A surface Mo atom (bonded to H and 10 Mo; level with the adsorbate-free surface's top heavy atom; one of 2 alike) beside reacted AlH3(NMe3) (split into C3H11AlN (on Mo) and H (on Mo)) on bare (110)-oriented molybdenum surface (surface coverage 0.89 nm⁻²) was studied in r2SCAN+rVV10 (remark: other products may be lower), where its Mo-H bond distance equals 2.04 angstrom, its shortest Mo–Mo bond length equals 2.68 angstrom and its largest bond length d(Mo–Mo) equals 3.15 angstrom.